H$_2$O adsorption on chlorinated rutile-phase TiO$_2$(110) (2.6 Cl_t and 2.6 Cl_br per nm²), not dissociated, surface concentration 0.87E14 cm-2 | HSE06-D3//r2SCAN+rVV10 (remark: not checked against measurements; depends on the slab's thickness) | binding energy to the surface (negative if bound): -1.28 eV
dicobalt hexacarbonyl tert-butylacetylene adsorbed on Si0.5Ge0.5(100)-(2×1), with one H on each dimer atom, not dissociated, surface concentration 0.41E14 cm-2 | r2SCAN+rVV10 (remark: not checked against measurements; one random arrangement of the alloy) | binding energy to the surface (negative if bound): -0.62 eV
AlH3(NMe3) adsorbed on α-cristobalite SiO2(101) with 4.9 single silanols per nm², not dissociated, surface concentration 0.61E14 cm-2 | rev-vdW-DF2//r2SCAN+rVV10 (remark: the same calculation in r2SCAN+rVV10 missed its lab check) | binding energy to the surface (negative if bound): -0.82 eV
adsorbed Cl atom on the bare (111) surface of iridium, areal density of adsorbates: 0.98 nm⁻² | RPA@PBEsol//r2SCAN+rVV10 (remark: not checked against measurements) | binding energy to the surface (negative if bound): -2.67 eV
AsH2(tBu) adsorbed on hydroxylated α-Al2O3(0001), with 15.3 bridging OH per nm², coverage 0.73 per nm², intact | RPBE-D3//r2SCAN+rVV10 (remark: not checked against measurements) | binding energy to the surface (negative if bound): -0.53 eV
CO on O-precovered Rh(211) (7.5 O/nm²), slab cell with a surface area of 1.07 nm² | r2SCAN+rVV10//rev-vdW-DF2 (remark: the same calculation in rev-vdW-DF2 missed its lab check on clean surfaces; the slab's lower magnetic state isn't used) | ΔE$_{ads}$ (negative for stable adsorption): -1.86 eV | adsorption energy difference from the bare surface (positive if weaker): 0.50 eV
Hf(NMe2)4 adsorbed on bare TiN(111), ending in Ti, coverage 0.68 per nm², intact | rev-vdW-DF2 (remark: the same calculation in r2SCAN+rVV10 missed its lab check; at best metastable, as a reacted form is lower in r2SCAN+rVV10) | binding energy to the surface (negative if bound): -3.16 eV
AlMe2(OiPr) adsorbed on Si(100)-(2×1), with one H on each dimer atom, coverage 0.85 per nm², intact | ωB97M-V//r2SCAN+rVV10 (remark: not checked against measurements; counts from the monomer, though the vapour can be largely dimers; at best metastable, as a reacted form is lower in r2SCAN+rVV10) | binding energy to the surface (negative if bound): -0.65 eV
AlMe2Cl adsorbed on Ru(0001), with a full layer of H in fcc hollows, not dissociated, surface concentration 0.99E14 cm-2 | r2SCAN+rVV10 in VASP (remark: not checked against measurements; counts from the monomer, though the vapour can be largely dimers) | binding energy to the surface (negative if bound): -0.61 eV
AlMe3 adsorbed on AlN(10-10), with one NH2 on each top Al and one H on each top N, coverage 1.08 per nm², intact | ωB97M-V//r2SCAN+rVV10 (remark: not checked against measurements; counts from the monomer, though the vapour can be largely dimers) | binding energy to the surface (negative if bound): -1.46 eV
(benzene)(1,3-cyclohexadiene)ruthenium adsorbed on amorphous HfO2 with 6.7 OH per nm², coverage 0.84 per nm², intact | ωB97M-V//r2SCAN+rVV10 (remark: not checked against measurements; one small patch, and a learned potential made the glass) | binding energy to the surface (negative if bound): -1.39 eV
WF$_6$ on clean Cu$_2$O(111), not dissociated, surface concentration 0.81E14 cm-2 | rev-vdW-DF2//r2SCAN+rVV10 (remark: not checked against measurements) | binding energy to the surface (negative if bound): -0.87 eV
Al(CH$_3$)$_2$F_ads on molybdenum (321) | r2SCAN+rVV10//rev-vdW-DF2 (remark: the same calculation in rev-vdW-DF2 missed its lab check) | ΔE$_{ads}$ (negative for stable adsorption): -2.83 eV | reaction energy to form it from solid aluminum and gaseous CH$_4$, HF and H$_2$: -2.83 eV
HCl adsorbed on Al-terminated θ-CuAl2(001) precovered with 9.6 Cl per nm², 1.46 nm² cell | rev-vdW-DF2 (remark: this method missed its lab check on clean surfaces; the surface itself rearranges; the layer has a lower arrangement that the search missed; may include a further rebuilding of the surface) | ΔE$_{ads}$ (negative for stable adsorption): -0.37 eV
SiI2 adsorbed on Si-terminated tetragonal MoSi2(112) | r2SCAN+rVV10//rev-vdW-DF2 (remark: the same calculation in rev-vdW-DF2 missed its lab check; a pose with a barely broken bond is lower; some starts fell apart, so it may be short-lived) | ΔE$_{ads}$ (negative for stable adsorption): -2.71 eV | reaction energy to form it from the gases HI, SiH$_4$ and H$_2$: -2.53 eV
SiH(NMe2)3 adsorbed on β-Si3N4(0001) with 6.0 OH and 6.0 NH per nm², not dissociated, surface concentration 0.67E14 cm-2 | RPBE-D3//r2SCAN+rVV10 (remark: not checked against measurements; the surface is metastable, as it has a lower form) | binding energy to the surface (negative if bound): -0.86 eV